We ran r2SCAN, quasi-harmonic to first order on Mg3IrO6 in R-3 and found that its mean linear thermal expansion at 300 K by r2SCAN is 9.2 10⁻⁶/K, its mean linear thermal expansion from 300 to 1000 K by r2SCAN is 11.1 10⁻⁶/K, its mean Grüneisen parameter at 300 K by r2SCAN is 1.35 and its thermal pressure coefficient at 300 K by r2SCAN is 3.85 MPa/K.
We ran r²SCAN on Fe$_9$Ir$_3$B$_4$ in Pm, #6 and found that its volume is 10.6 Å³/atom.
We ran HSE06+D3 on TiGeO$_3$ in R$\bar{3}$, #148 and found that its energy of formation is -2.32 eV/atom.
When Y$_4$Sb$_3$ in R$\bar{3}$m, #166 is calculated with LDA, the energy of formation is -0.97 eV/atom.
When Sc$_2$GeS in I4$_1$/amd, #141 is calculated with r²SCAN, the shear modulus is 59 GPa and the Young's modulus is 146 GPa.
When AcPd$_2$Sn$_2$ in Fddd, #70 is calculated with r²SCAN, the root-mean-square Fermi velocity is 4.96 10⁵ m/s and the ratio of the middle to the lowest plasma frequency is 1.03.
When Mn$_2$SnO$_4$ in P4$_3$22, #95 is calculated with r2SCAN+U, the net moment is 0.00 μB/atom. In the lab, Mn2SnO4 (inverse spinel, Fd-3m) shows a saturation moment per atom of 0.0529 μB (low temperature, canted spins).
When CuHgMn2O6 in C2/m is calculated with r2SCAN+U, the shear modulus is 38 GPa and the Young's modulus is 97 GPa.
When I-phase Cu$_2$MoS$_4$ is calculated with r2SCAN, static, by perturbation theory, the largest static d for like polarisations is 45.87 pm/V and the powder-averaged static d is 33.57 pm/V.
When Fe2Rh5Si in Pbam is calculated with r²SCAN, the density is 10.22 g/cm³, the energy above competing phases is -8 meV/atom, the cohesive energy is 5.56 eV/atom and the states at Fermi level is 0.39 per eV per atom.
When Ba2YInSe5 in Cmc21 is calculated with r²SCAN, the bulk modulus is 37 GPa.
When the CoTi$_3$S$_6$(11$\bar{2}$6) surface in R$\bar{3}$, #148 is calculated with r²SCAN, the work function is 5.00 eV.
We ran r²SCAN on ZrFe$_3$Ge$_2$ in P2$_1$/m, #11 and found that its net moment is 1.29 μB/atom.
We ran HSE on PbCl2-type ThS$_2$ in Pnma, #62 and found that its highest vibration at Γ, without the longitudinal shift, in HSE06 is 339 cm⁻¹, its scattering efficiency of the strongest Raman line above 50 cm⁻¹ in HSE06 is 213.7 10⁻⁹ per cm and steradian, its scattering efficiency of all the Raman lines above 50 cm⁻¹, longitudinal ones aside, in HSE06 is 915.4 10⁻⁹ per cm and steradian, its share of the strongest Raman line in the spectrum's area, in HSE06 is 23 % and its frequency of the strongest Raman line in HSE06 is 216 cm⁻¹.
We ran Boltzmann equation in r2SCAN+rVV10 on PrInTe$_2$ in R$\bar{3}$m, #166 and found that its share of the lattice thermal conductivity that is tunnelling between modes at 300 K by the Boltzmann equation in r2SCAN is 7.00 % and its mean width of the phonons, as a share of their frequency, at 300 K by the Boltzmann equation in r2SCAN is 3.30 %.
When Nb in Im-3m is calculated with r²SCAN, the spread of the superconducting gap over the Fermi surface in r2SCAN, with any correction for spin-orbit coupling is 22 %, the London penetration depth without defects is 34 nm, the coherence length without defects in r2SCAN, with any correction for spin-orbit coupling is 16 nm, the product of λ and the phonons' mean square energy in r2SCAN, with any correction for spin-orbit coupling is 368 meV² and the logarithmic mean energy of the phonons that couple in r2SCAN, with any correction for spin-orbit coupling is 11.0 meV.